orthorhombic F2 Mo1 O2 in Cmcm; r2SCAN+rVV10 shifted to the HSE06 gap; refractive index at 589 nm (along a): 2.27; refractive index at 589 nm (along b): 2.02; refractive index at 589 nm (along c): 1.88
tetragonal Cu1 K1 Na4 O2 Te1 in P4/mmm; r2SCAN shifted to the HSE06 gap; refractive index at 589 nm (across c): 1.98; refractive index at 589 nm (along c): 2.06